Simulation summary

[PET-OMat-S (machine-learned potential)] ordered Hf0.5Zr0.25Ti0.25Se2 [C2/m, monoclinic] (remark: doubtful: it includes the strain energy of another functional's geometry): mixing enthalpy with respect to R-3m Hf3TiSe8 and R-3m Zr3TiSe8 = 0.108 meV/atom